Computed values

Sc5Ge3 (P6_3/mcm, hexagonal), (11-22) surface; r²SCAN; surface energy: 1.4 J/m2
TaBa2O4 (I4/mmm, tetragonal), (0 0 1) surface; r²SCAN; surface energy: 0.4 J/m2
barium selenate (BaSeO4) (Pnma, orthorhombic), (0 0 1) surface; r²SCAN; surface energy: 0.4 J/m2
Er2MgSi2 (P4/mbm), (201) surface; r²SCAN; surface energy: 1.4 J/m2
Pr2BiO2 (I4/mmm), (105) surface; r²SCAN (remark: perhaps lowered by a distortion); surface energy: 0.9 J/m2
Ga4Bi3As (P-43m), (211) surface; r2SCAN+rVV10; surface energy: 0.7 J/m2
MoNb2 (I4/mmm, tetragonal), (0 0 1) surface; r²SCAN; surface energy: 2.7 J/m2
GaHf4C2 (Cmcm, orthorhombic), (0 2 3) surface; r²SCAN; surface energy: 2.1 J/m2
La3MgBi5 (P63/mcm), (11-20) surface; r2SCAN+rVV10; surface energy: 0.7 J/m2
Ga3Zr2 (Fdd2, orthorhombic), (1 3 1) surface; r²SCAN; surface energy: 1.8 J/m2
FeSbTe (P2_1/c, monoclinic), (0 0 1) surface; r²SCAN; surface energy: 0.5 J/m2
bismuth pyrotitanate (Bi2Ti2O7) (Fd-3m, cubic), (3 3 1) surface; r²SCAN; surface energy: 0.7 J/m2
Os2PrSi2 (I4/mmm, tetragonal), (0 0 1) surface; r²SCAN; surface energy: 1.5 J/m2
L21 AlTiCu2, (1 1 0) surface; r²SCAN; surface energy: 2.0 J/m2
D03 GaFe3 (Fm-3m, cubic), (2 1 0) surface; r²SCAN; surface energy: 2.0 J/m2
Ga2Cd2Sr (I4/mmm, tetragonal), (1 1 0) surface; r²SCAN; surface energy: 0.9 J/m2
PrRu2Si2 (I4/mmm), (001) surface; r²SCAN; surface energy: 1.5 J/m2
Hg3Ca5 (I4/mcm, tetragonal), (0 0 1) surface; r²SCAN; surface energy: 0.5 J/m2
Ag7Cu13 (P1, triclinic), (2 1 -2) surface; r²SCAN; surface energy: 1.2 J/m2
Bi2Ca (Cmcm, orthorhombic), (0 2 1) surface; r2SCAN+rVV10; surface energy: 0.6 J/m2
Mo4FeB3 (I4/mcm), (310) surface; r²SCAN; surface energy: 3.4 J/m2
L12 Cu3Al (Pm-3m), (111) surface; r²SCAN; surface energy: 1.5 J/m2
Zn3Ni4Fe (P4/mmm, tetragonal), (0 0 1) surface; r²SCAN; surface energy: 1.9 J/m2
Zn3SeS2 (Cc, monoclinic), (1 3 -3) surface; r²SCAN; surface energy: 0.5 J/m2